crystal; space group; case; theory; remark; result; experiment
tetragonal intermetallic Ti2Ta5Hf; I4/mmm, tetragonal; -; TM; -; electronic density of states near the Fermi level (within about 0.2 eV) 1.734 states/eV per atom; -
hexagonal intermetallic LaCu2Ag3; P6/mmm, hexagonal; at the lattice parameters of LaPt2Ag3; r²SCAN; -; "electronic density of states near the Fermi level (within about 0.2 eV) 0.502 states/eV per atom; isotropically averaged Drude plasma energy 4.673 eV; ħω_p,ab 3.377 eV; Drude plasma energy ħω_p along the c axis 6.535 eV; product of resistivity and electron mean free path, averaged over directions 15.99 10⁻¹⁶ Ω m²; resistivity–mean free path product in the basal plane 28.29 10⁻¹⁶ Ω m²"; -
cubic calcium fluoride (CaF2); Fm-3m, cubic; -0.75% strain applied along the [110] axis; r²SCAN; -; calculated direct band gap 8.296 eV; unstrained CaF2 (fluorite, Fm-3m): smallest direct gap 11.7 eV (single crystal, Γ15-Γ1 interband transition, above exciton peak, reflection spectra)
rhombohedral Ba2OsBiO6 (barium osmium bismuth oxide); R-3, rhombohedral; -; HISS; not the ground state; "C11 187.3 GPa; C12 167.8 GPa; C13 114.0 GPa; C33 209.9 GPa; C44 41.60 GPa; maximum site-projected spin moment 1.770 μB"; -
monoclinic AuCdGaTe3 (gold cadmium gallium telluride); Cm, monoclinic; -; HSE06; -; calculated band-gap energy 0.20 eV; -
hexagonal HfTaAsP; P63mc, hexagonal; -; LDA; -; electronic density of states near the Fermi level (within about 0.2 eV) 0.403 states/eV per atom; -
YRuO3; Pnma; +2.4% biaxial strain in the (010) plane, other dimensions held; PBEsol; -; net magnetic moment μ 0.19 μB per atom; -
cubic Mg6HfO8 (magnesium hafnium oxide); Fm-3m, cubic; -; HSE06+BSE; -; n at 589 nm including e–h interaction 1.863; -
trigonal HfZr2GeC4; P3m1, trigonal; -; PBEsol; -; "C13 110.0 GPa; C33 261.4 GPa; C44 32.64 GPa; νH 0.356; longitudinal wave speed cL in a polycrystal 5.700 km s⁻¹; transverse wave speed cT in a polycrystalline solid 2.696 km s⁻¹"; -
orthorhombic W4NbC5 (tungsten niobium carbide); Amm2, orthorhombic; -; vdW-DF2; -; electronic density of states near the Fermi level (within about 0.2 eV) 0.378 states/eV per atom; -
TaMo; Cmme; -; HSEsol; -; calculated band-gap energy 0.00 eV; -
orthorhombic YSc2GaN4 (yttrium scandium gallium nitride); Cmmm, orthorhombic; under biaxial strain of -2.4% in the (001) plane; r²SCAN; -; "largest Ga–ligand distance in the first coordination shell 2.219 Å; perpendicular strain ε⊥ along the (001) normal 1.468 %"; -
matlockite-type BaFCl; P4/nmm, tetragonal; sheared by +3.6% between the [001] and [110] axes; HLE16; -; "average high-frequency dielectric constant 2.465; zero-frequency electronic refractive index (directional average) 1.570"; unstrained BaFCl (tetragonal, P4/nmm): refractive index 1.64 (single value)
tetragonal CaFe2Si2 (calcium iron silicide); I4/mmm, tetragonal; -1% strain applied along the [100] axis; TPSS; -; net magnetic moment μ 0.63 μB per atom; -
rhombohedral intermetallic Sr2Cu3Sn; R-3m, rhombohedral; -; HSE06; -; electronic density of states near the Fermi level (within about 0.2 eV) 0.431 states/eV per atom; -
orthorhombic Si2CN4; Aea2, orthorhombic; -; PET-MAD-S 1.6 (machine-learned potential); -; wavenumber of the lowest-lying optical phonon at the Brillouin zone centre (negative if imaginary) 102.7 cm^-1; -
monoclinic Ga6P3SbAs2; Cm, monoclinic; -; PBEsol; -; "Hill-averaged shear modulus GH 43.97 GPa; E_Hill 109.6 GPa; largest normal-mode wavenumber at the simulation cell's Brillouin-zone center 361.9 cm^-1; energy relative to the composition-weighted average of Ga2PAs and Ga2PSb in their Cm forms 12.59 meV per atom; νH 0.246; HV (empirical estimate) 6.639 GPa"; -
monoclinic SbS2; C2/m, monoclinic; under biaxial strain of +1% in the (001) plane; r²SCAN+D3(BJ); without LO-TO splitting; top zone-centre optical mode 482 cm^-1; -
ZrTiGe2O8; Immm; -; HSE06; without LO-TO splitting; top zone-centre optical mode 843 cm^-1; -
Mg3ZnS4; Cmmm; -; WC; -; calculated band-gap energy 1.18 eV; -
tetragonal B4CO4; I-4, tetragonal; -; HISS; -; electron effective mass 0.52 m₀; -
Mg2SeTe; P3m1; -; r²SCAN; -; "unit cell dimension a 4.396 Å; cell length c 7.142 Å; calculated density 3.544 g/cm3; nearest-neighbor distance averaged over all atoms 2.634 Å"; -
Sb4AlN5; R3m; on the lattice of In4AlN5; r²SCAN+D3(BJ); -; electronic density of states near the Fermi level (within about 0.2 eV) 0.303 states/eV per atom; -
Pd5Al; C2/m; -; HSE06; without LO-TO splitting; top zone-centre optical mode 235 cm^-1; -